Calculated properties

We ran r2SCAN + harmonic transition-state theory on O-vacancy defect near the interface of an amorphous ZrO2 film on amorphous Al2O3 (0.6 Å into the amorphous ZrO2 from interface 1, total charge 0, reaction: the O vacancy + H2 → 2 H on its cations) (remark: one path at one site in one model; the H2 is bound to the site; an end point may not be fully relaxed; more than one step, with one saddle converged; only H's modes are counted, with one too many at the saddle; no tunnelling; not checked against measurements) and found that its kinetic isotope effect on the reverse rate, hydrogen over deuterium (at 125 °C) is 0.9 and its kinetic isotope effect on the reverse rate, hydrogen over deuterium (at 400 °C) is 0.9. When V_O near the a-Al2O3/1L-WSe2 interface (1.7 Å into the amorphous Al2O3 from interface 1, total charge +2, reaction: H in the O vacancy + H on a nearby anion → the vacancy + H2) is calculated with r2SCAN+rVV10 + harmonic transition-state theory (remark: one path at one site in one model; may include a change elsewhere in the stack; a higher saddle may be missing; an end point may not be fully relaxed; more than one step, with one saddle converged; only H's modes are counted, with one too many at the saddle; no tunnelling; not checked against measurements), the kinetic isotope effect on the reverse rate, hydrogen over deuterium (at 125 °C) is 0.8 and the kinetic isotope effect on the reverse rate, hydrogen over deuterium (at 400 °C) is 0.9. We ran r2SCAN + harmonic transition-state theory on a regular Si-Si bond near the SiO2/Si(001) interface (model 2) (1.9 Å into the Si from interface 1, total charge 0, reaction: Si-Si + NH3 → Si-NH2 + H-Si) (remark: one path at one site in one model; an end point may not be fully relaxed; more than one step, with one saddle converged; only H's modes are counted; no tunnelling; not checked against measurements) and found that its kinetic isotope effect on the reverse rate, hydrogen over deuterium (at 125 °C) is 1.7 and its kinetic isotope effect on the reverse rate, hydrogen over deuterium (at 400 °C) is 1.5. We ran r2SCAN + harmonic transition-state theory on V_O near an interface of HfO2/SiO2/Si(110) (0.1 Å into the amorphous HfO2 from interface 2, the first interface of SiO2 with HfO2, total charge +1, reaction: H in the O vacancy → the vacancy + H on a nearby anion) (remark: one path at one site in one model; an end point may not be fully relaxed; the path dips below its end; only H's modes are counted; no tunnelling; not checked against measurements) and found that its kinetic isotope effect on the reverse rate, hydrogen over deuterium (at 125 °C) is 4.1 and its kinetic isotope effect on the reverse rate, hydrogen over deuterium (at 400 °C) is 2.4.